At the PET-OMAD-S (machine-learned potential) level, Au<sub>2</sub>KBN<sub>2</sub> (I4/mmm, no. 139) shows a ΔE<sub>f</sub> of 0.34 eV per atom. At the HSE06@PBE level, ordered Sn<sub>0.5</sub>Si<sub>0.5</sub>O<sub>2</sub> (Cmmm, no. 65) (at 3 GPa) shows a calculated band gap of 4.20 eV. At the PBE level, Sn<sub>2</sub>Cu<sub>3</sub>Pd<sub>3</sub> (R3m, no. 160) shows a calculated band gap of 0.00 eV. According to MACE-MPA-0+D3(BJ) (machine-learned potential), AgCaPO<sub>4</sub> (Cmcm, no. 63) has a bulk modulus of 97 GPa. At the r²SCAN level, Ir<sub>4</sub>Ni<sub>3</sub>MgO<sub>12</sub> (Im-3, no. 204) shows a magnetic moment of 0.50 μ_B/atom. According to PBE, GdMnO3 (R-3c) (remark: not the ground state) has a magnetic moment of 2.19 μ_B/atom. At the PBEsol level, Cs2PtI6 (Fm-3m) (remark: doubtful) shows a hole conductivity effective mass (directional harmonic mean) of 0.759 m_e. At the r²SCAN level, Ga<sub>6</sub>N<sub>5</sub>As (R32, no. 155) shows a calculated band gap of 0.46 eV. At the PBE level, Sr2ZrRuO6 (C2/m) (-2.4% uniaxial strain along [001], other dimensions held) (remark: doubtful) shows an elastic strain energy of 7.453 meV/atom. At the PBE level, ZrTi5N6 (C2/m) shows an atomic volume of 10.0 Å3/atom. According to PBE, TiSnS2Se2 (Cm) has a ΔE<sub>f</sub> of -0.72 eV per atom. According to PBE, NdGeSi (Imma, no. 74) has a magnetic moment of 1.17 μ_B/atom.